When IrBaSbO6 (P312, no. 149) is calculated with r²SCAN shifted to the HSE06 gap, the ordinary refractive index at 589 nm is 1.53 and the refractive index along the c axis at 589 nm is 2.26.
When AlCa3As3 (Cmce, no. 64) is calculated with r²SCAN+rVV10 shifted to the HSE06 gap, the index of refraction for a-polarized light (589 nm) is 3.46, the n (E ∥ b, λ = 589 nm) is 3.30 and the refractive index along the c axis at 589 nm is 3.44.
We ran r²SCAN+rVV10 shifted to the HSE06 gap on Na4CaGe2Se6 (C2) and found that its refractive index n at 589 nm for polarisation normal to (100) is 2.39, its refractive index along the c axis at 589 nm is 2.47 and its n (E ∥ b, λ = 589 nm) is 2.49.
When Mn2Ca3Li4N6 (C2/m, no. 12) is calculated with r²SCAN shifted to the HSE06 gap, the n (λ = 589 nm, E at 36° to c) is 2.39, the refractive index n at 44° from [100] (λ = 589 nm) is 2.45 and the n (λ = 589 nm, E at 26° to b) is 3.30.
When Na3Ca(CO3)(PO4) (P21/m) is calculated with r²SCAN shifted to the HSE06 gap, the n (E ∥ b, λ = 589 nm) is 1.51, the refractive index n at 17° from [100] (λ = 589 nm) is 1.57 and the n (λ = 589 nm, E at 16° to c) is 1.58.
When CaAl2Si2O7(OH)2·H2O (Cmcm) is calculated with r²SCAN shifted to the HSE06 gap, the index of refraction for a-polarized light (589 nm) is 1.64, the n (E ∥ b, λ = 589 nm) is 1.65 and the refractive index along the c axis at 589 nm is 1.66.
When MoNbS4 (Pm, no. 6) is calculated with r²SCAN+rVV10 shifted to the HSE06 gap, the n(589 nm, E ⊥ ab) is 2.57, the index of refraction for a-polarized light (589 nm) is 3.26 and the n (E ∥ b, λ = 589 nm) is 3.50.
We ran r²SCAN shifted to the HSE06 gap on MoAl3Mg2S8 (R-3m, no. 166) and found that its ordinary refractive index at 589 nm is 2.42 and its refractive index along the c axis at 589 nm is 2.56.
We ran r²SCAN+U shifted to the HSE06 gap on Co2Na4K2O5 (P4_2/mnm, no. 136) and found that its ordinary refractive index at 589 nm is 1.82 and its refractive index along the c axis at 589 nm is 1.83.
When TiSr4N4 (P-1, no. 2) is calculated with r²SCAN shifted to the HSE06 gap, the n (λ = 589 nm, E at 27° to b) is 2.56, the n (λ = 589 nm, E at 47° to c) is 2.58 and the refractive index n at 40° from [100] (λ = 589 nm) is 2.71.
We ran r²SCAN shifted to the HSE06 gap on Rh2TeO6 (P4_2/mnm, no. 136) and found that its ordinary refractive index at 589 nm is 2.60 and its refractive index along the c axis at 589 nm is 2.90.
When TaAc2KO6 (C2/m, no. 12) is calculated with r²SCAN shifted to the HSE06 gap, the n (λ = 589 nm, E at 34° to c) is 1.92, the n (E ∥ b, λ = 589 nm) is 1.93 and the refractive index n at 17° from [100] (λ = 589 nm) is 1.94.
When C5H9EuN2O8 (C222_1, no. 20) is calculated with r²SCAN+rVV10 shifted to the HSE06 gap, the index of refraction for a-polarized light (589 nm) is 1.59, the n (E ∥ b, λ = 589 nm) is 1.61 and the refractive index along the c axis at 589 nm is 1.55.
We ran r²SCAN+rVV10 shifted to the HSE06 gap on CdMoPoO6 (P-421m) and found that its ordinary refractive index at 589 nm is 2.30 and its refractive index along the c axis at 589 nm is 2.20.
We ran r²SCAN shifted to the HSE06 gap on Pt2CaSr7O12 (R32, no. 155) and found that its ordinary refractive index at 589 nm is 2.06 and its refractive index along the c axis at 589 nm is 2.11.
When CaIr2P2 (P3221) is calculated with r²SCAN shifted to the HSE06 gap, the ordinary refractive index at 589 nm is 4.20 and the refractive index along the c axis at 589 nm is 3.66.